Q: What does DFT (LDA) give for CrSe2 [P-3m1] (+3% uniaxial strain along [11-20])?
A: The N(E) within ~0.2 eV of E$_{F}$ is 0.641 states/eV per atom, the mean Fermi velocity ⟨v$_{F}$⟩ is 3.501 10⁵ m/s, the spin polarization P close to the Fermi level is 67.28 % and the largest local spin magnetic moment μ$_{spin}$ is 2.710 Bohr magnetons.

Q: What does DFT-PBEsol give for the V-Zn-Al compound VZn$_{2}$Al [P4/mmm] (-3% equibiaxial strain in (100))?
A: The N(E) within ~0.2 eV of E$_{F}$ is 0.327 states/eV per atom, the mean Fermi velocity ⟨v$_{F}$⟩ is 4.468 10⁵ m/s, the total energy per atom referenced to zero strain is 23.84 meV per atom and the ⟨σ$_{∥}$⟩ (tension positive) is -9.345 GPa.

Task: estimate the AM05 result for the platinum thallium arsenide Pt$_{5}$TlAs [P4/mmm].
Answer: N(E) within ~0.2 eV of E$_{F}$ 0.174 states/eV per atom

Task: estimate the DFT-PBEsol result for Pt3PdZn4 [Pmm2] (+2.25% biaxial strain in the (001) plane).
Answer: N(E) within ~0.2 eV of E$_{F}$ 0.228 states/eV per atom, total energy per atom referenced to zero strain 6.662 meV per atom and ⟨σ$_{∥}$⟩ (tension positive) 3.110 GPa

Q: What does DFT-PBEsol give for the tin telluride SnTe [R-3m] (fixed GeTe cell) (remark: doubtful)?
A: The N(E) within ~0.2 eV of E$_{F}$ is 0.121 states/eV per atom.

Q: What does DFT-PBEsol give for Ce3In [Pm-3m] (+1.5% biaxial strain in the (110) plane)?
A: The N(E) within ~0.2 eV of E$_{F}$ is 3.323 states/eV per atom, the mean Fermi velocity ⟨v$_{F}$⟩ is 1.204 10⁵ m/s, the spin polarization P close to the Fermi level is 37.65 %, the largest local spin magnetic moment μ$_{spin}$ is 0.662 Bohr magnetons, the total energy per atom referenced to zero strain is 3.107 meV per atom and the ⟨σ$_{∥}$⟩ (tension positive) is 1.609 GPa.

Task: estimate the DFT-PBE result for the tantalum niobium molybdenum arsenide TaNbMo$_{2}$As$_{4}$ [Pm] (-2.4% equibiaxial strain in (001)).
Answer: N(E) within ~0.2 eV of E$_{F}$ 0.578 states/eV per atom, total energy per atom referenced to zero strain 12.60 meV per atom and ⟨σ$_{∥}$⟩ (tension positive) -4.958 GPa

Task: estimate the RPBE result for beta-tin Si (uniaxial strain ∥ [110]: +2.4%).
Answer: N(E) within ~0.2 eV of E$_{F}$ 0.367 states/eV per atom, mean Fermi velocity ⟨v$_{F}$⟩ 12.63 10⁵ m/s and applied uniaxial stress (σ > 0 for tension) 3.619 GPa